Simulation summary

Calculations on the aqueous conversion of [Co(CH2N5)(OH)(H2O)3] (trigonal bipyramidal, quartet, ligand bound by 1 ring N) to [Co(CH2N5)(OH)(H2O)2] (tetrahedral, quartet, ligand bound by 1 ring N) (balanced by liquid water; ligand, in any protonation state: 5-aminotetrazolate) with ωB97M-V/SMD//B3LYP-D4 with no outer waters (remark: not checked against measurements) yield a change in standard Gibbs free energy at 25 °C of 1.9 kJ/mol.
With PBE0-D3(BJ)/SMD//B3LYP-D4 with no outer waters, we obtain for the aqueous conversion of [CdCl3(H2O)3]⁻ (distorted octahedral, singlet) to [CdCl3(H2O)2]⁻ (trigonal bipyramidal, singlet) (balanced by liquid water) (remark: not checked against measurements) a change in standard Gibbs free energy at 25 °C of -20.3 kJ/mol.